ThNiSi in I4$_{1}$md, #109 was studied in SevenNet-l3i5 (machine-learned potential), where its E$_{form}$ equals -0.83 eV atom⁻¹.

The (110) face of Au$_{3}$Cu in Pmmm, #47 (8.1 Å film) was studied in r²SCAN, where its N(E) within ~0.2 eV of E$_{F}$ equals 0.353 states/eV per atom.

The (11-20) face of Ti$_{2}$Ta$_{2}$Ru$_{3}$Cu in R3m, #160 (4.4 Å film) was studied in PBEsol, where its calculated VBM–CBM gap equals 0.00 eV.

Within LDA, Sn substituting for Si in BaAu2SiSe4 in I222 (1 in 4) (remark: doubtful: it includes the strain energy of another functional's geometry) is found to have a ΔE$_{sub}$ of 0.51 eV.

Within mBEEF, a Sb$_{Be}$ center in wurtzite BeO in P6$_{3}$mc, #186 (1 in 24) is found to have a net spin magnetic moment per cell of 0.999 Bohr magnetons and a maximum spin magnetic moment on a single atom of 0.306 Bohr magnetons.

The (101) face of Pd$_{3}$ZnIn$_{2}$ in P4/mmm, #123 (12.0 Å film) was studied in r²SCAN, where its surface energy equals 1.31 J m-2.

Within LDA, the (100) face of RhPt$_{8}$Pd$_{2}$ in C2/m, #12 (6.8 Å film) (remark: doubtful: it includes the strain energy of another functional's geometry) is found to have a surface energy of 2.36 J m-2.

A neutral Y vacancy in YScAsSe in R3m (52-atom cell, from the pure elements) was studied in LDA (remark: doubtful: it includes the strain energy of another functional's geometry), where its formation enthalpy equals 3.22 eV.

Within WC+SOC, the (100) face of PdPtGe in P4/nmm, #129 (9.6 Å film) (remark: doubtful) is found to have a N(E) within ~0.2 eV of E$_{F}$ of 0.408 states/eV per atom.

Within PBEsol, a neutral Mn$_{Ga}$ center in Ti$_{2}$MnRh$_{2}$CuGa$_{2}$ in P-4m2, #115 (32-atom cell) is found to have a N(E) within ~0.4 eV of E$_{F}$ of 0.481 states/eV per atom, a spin polarization near the Fermi level of 6.71 %, a net spin magnetic moment per cell of 3.943 Bohr magnetons and a maximum spin magnetic moment on a single atom of 3.353 Bohr magnetons.

The (110) face of Al$_{2}$PSb in I-42d, #122 (4.1 Å film) was studied in LDA, where its IP equals 5.82 eV.

Within r2SCAN+rVV10, the (10-10) face of AgCrTe$_{2}$ in R-3m, #166 (5.7 Å film) is found to have an E$_{vac}$ − E$_{F}$ of 5.11 eV.